Simulation summary

* Ga2Se3 (P61), +1% biaxial strain in the (10-10) plane: HSE06 calculated band gap E_g 1.91 eV; vs experiment: unstrained Ga2Se3 (β, Cc): band gap 2.04 eV (77 K, indirect, electroabsorption)
* SrMgPd2Hg (I-4m2): LDA calculated band gap E_g 0.00 eV